Q: What does r²SCAN give for La2YBiO4Te2 [#38]?
A: The distance from O to its farthest first-shell neighbor is 2.386 Å.

Task: estimate the GGA-PBEsol result for Ti2Ir2Co2ZnAl [#115].
Answer: vt (polycrystal) 2.443 km s⁻¹ and Debye temperature derived from elastic moduli 348.1 K

Task: estimate the LDA result for TiCoNi2Al4 [#123].
Answer: D(E) averaged from about 0.2 eV below to about 0.2 eV above EF 0.556 states/eV per atom

Task: estimate the HSE result for Ge2TiSe2Te2 [C2/m] (on the lattice of Ge2SnSe2Te2) (remark: doubtful: a control may not isolate what it is meant to, or may not be quite as described).
Answer: calculated E_gap 0.52 eV